Simulation summary

ruthenium (space group P63/mmc), interstitial C paired with interstitial H, 96-site supercell, 5.16 Å apart, sharing no host neighbours, C beside 6 Ru, H beside 6 Ru by r2SCAN (remark: not checked against measurements) -> binding energy (positive if they attract) -0.006 eV
nickel monosilicide (space group Pnma), As_Si-H_i pair, MnP type structure, 96-site supercell, 2.15 Å apart, sharing 2 host neighbours, H beside 3 Ni and 1 Si by r2SCAN (remark: not checked against measurements) -> binding energy (positive if they attract) -0.113 eV
Cu (space group Fm-3m), Mn-S pair (Mn on Cu's site and S on Cu's site), 108-site supercell by PBEsol on rescaled r2SCAN geometries (remark: the same calculation in r2SCAN missed its lab check on indium's pairs in Cu and Ag) -> binding energy (of the most stable configuration found, positive if they attract) 0.115 eV
molybdenum (space group Im-3m), W_Mo-N_i pair, 108-site supercell by PBEsol on rescaled r2SCAN geometries (remark: not checked against measurements) -> binding energy (of the most stable configuration found, positive if they attract) 0.009 eV